First-principles data

Formula & Symmetry & Method & Remark & Computed band gap [eV] & measured \\
\hline
MoDyB4 & Pbam & r2SCAN & 4f levels left out & 0.29 & - \\
tetragonal neodymium orthovanadate & - & r2SCAN & 4f levels left out & 3.38 & optical gap = 3.72 eV (zircon, single crystal, 298 K, direct, from Urbach-edge fit, optical absorption) \\
Cs2RbCoCl6 & Fm-3m & HSE06 & - & 3.53 & - \\
RhGaO3 & P63/mmc & GW (G0W0 from r2SCAN) & - & 3.03 & - \\